According to HLE17, CdMg4S4Se (I-4m2) (-1.5% biaxial strain in the (110) plane) has a calculated energy band gap of 3.6 eV.
According to GW (G0W0 from r²SCAN), KSeBiS (Cm) has a calculated energy band gap of 1.6 eV.
At the SCAN0 level, Mg2CdZnO4 (Pmmm) shows a calculated energy band gap of 3.4 eV.
According to MS2, NbPt (P4/mmm) (lattice fixed to that of NbRh) has a calculated energy band gap of 0.0 eV. As measured, unstrained NbPt (phase not stated) has a band gap of 0 eV (a metal, no gap).
At the r²SCAN+D3(BJ) level, B2AsP (Cm) shows a calculated energy band gap of 1.2 eV.
According to HSE12, NiAs-type magnesium selenide (P63/mmc) has a calculated energy band gap of 3.7 eV. In experiments on MgSe (zincblende, F-43m), the band gap is 4.0 eV.
At the evGW@r²SCAN level, Hf3GeO8 (Pmmm) shows a calculated energy band gap of 4.1 eV.
At the HSE03 level, Zr3PdAu5Al3 (Imm2) shows a calculated energy band gap of 0.0 eV.
At the revTPSS level, Sr5TeSe4 (I4/mmm) (at 1 GPa) shows a calculated energy band gap of 1.9 eV.
According to r2SCAN, monoclinic BaBiO3 (C2/m) has a calculated energy band gap of 0.3 eV.
At the TASK level, CdZn4Te5 (R3m) shows a calculated energy band gap of 2.2 eV.
According to r2SCAN, BeHgGeS4 (I-4) (on the lattice of BeHgGeSe4) has a calculated energy band gap of 1.5 eV.